DFT results

* YSbO$_{4}$ in P2/c, no. 13: HSE magnetic moment per atom 0.00 μ_B/atom
* Sc2PtSn in P21/m: r²SCAN magnetic moment per atom 0.00 μ_B/atom
* NpGa6 in P4/nbm: GGA-PBE magnetic moment per atom 0.00 μ_B/atom
* Sm2CoGa3 in Pmm2: r²SCAN (remark: 4f moments left out) magnetic moment per atom 0.00 μ_B/atom
* LiBF$_{4}$ in I-42m, no. 121: r2SCAN+rVV10 magnetic moment per atom 0.00 μ_B/atom
* Cs4CaCdSe4 in I222: r2SCAN+rVV10 magnetic moment per atom 0.00 μ_B/atom
* Cs$_{2}$KVF$_{6}$ in Fm-3m, no. 225: r2SCAN+U (remark: the magnetic order is undecided) magnetic moment per atom 0.20 μ_B/atom
* Hg$_{3}$Cl$_{2}$ in I4/mmm, no. 139: r2SCAN+D3 magnetic moment per atom 0.00 μ_B/atom
* Tl$_{2}$GeBr$_{6}$ in Fm-3m, no. 225: r2SCAN+rVV10 magnetic moment per atom 0.00 μ_B/atom
* Mg$_{4}$TeSe$_{3}$ in P-6m2, no. 187: r2SCAN+rVV10 magnetic moment per atom 0.00 μ_B/atom
* NaCl-type HoN: GGA-PBE (remark: 4f moments left out) magnetic moment per atom 0.00 μ_B/atom; vs measured: saturation moment per atom = 4.6 μB (0 K)
* Na2AgAs in Cmcm: HSEsol magnetic moment per atom 0.00 μ_B/atom
* LaPdAuIn$_{2}$ in P4/nmm, no. 129: GGA-PBE magnetic moment per atom 0.00 μ_B/atom
* Fe$_{6}$BeAs in Fm-3m, no. 225: r²SCAN magnetic moment per atom 1.93 μ_B/atom
* AgBaSmSe3 in Cmcm: GGA-PBE (remark: 4f moments left out) magnetic moment per atom 0.00 μ_B/atom
* Ra2ZrO4 in I4/mmm: HSE magnetic moment per atom 0.00 μ_B/atom
* MnSiO2(OH)2 in P21: GGA-PBE magnetic moment per atom 0.00 μ_B/atom
* Fe$_{4}$NiAl$_{8}$ in I4mm, no. 107: r²SCAN magnetic moment per atom 0.00 μ_B/atom
* Ti$_{2}$VB$_{2}$ in P4/mbm, no. 127: GGA-PBE magnetic moment per atom 0.00 μ_B/atom
* InHf$_{2}$NbO$_{8}$ in P1, no. 1: r²SCAN magnetic moment per atom 0.00 μ_B/atom
* O3-NaVS$_{2}$ in R-3m, no. 166: r²SCAN magnetic moment per atom 0.00 μ_B/atom
* C$_{3}$H$_{4}$N$_{2}$I in P-1, no. 2: r2SCAN+D4 magnetic moment per atom 0.00 μ_B/atom
* Eu$_{2}$PCl in R-3m, no. 166: r²SCAN magnetic moment per atom 3.50 μ_B/atom
* KTl2OsO6 in C2/m: rev-vdW-DF2 magnetic moment per atom 0.00 μ_B/atom
* Na$_{2}$LiRu$_{2}$P$_{2}$ in I4/mmm, no. 139: r²SCAN magnetic moment per atom 0.00 μ_B/atom
* Ta$_{3}$TeSe$_{5}$ in Cm, no. 8: optB86b-vdW magnetic moment per atom 0.00 μ_B/atom
* T2-MgAl$_{2}$C$_{2}$: r2SCAN+rVV10 magnetic moment per atom 0.00 μ_B/atom
* BaP$_{2}$N$_{4}$ in P-31m, no. 162: GGA-PBE magnetic moment per atom 0.00 μ_B/atom
* MnCu$_{3}$Ge in P4/nmm, no. 129: GGA-PBE magnetic moment per atom 0.00 μ_B/atom
* KNa$_{2}$CrF$_{6}$ in P4mm, no. 99: r2SCAN+U magnetic moment per atom 0.00 μ_B/atom
* Fe$_{2}$S$_{3}$ in Cmc2$_{1}$, no. 36: r²SCAN magnetic moment per atom 0.00 μ_B/atom
* Bi$_{2}$TiO$_{5}$ in I4mm, no. 107: r2SCAN+rVV10 magnetic moment per atom 0.00 μ_B/atom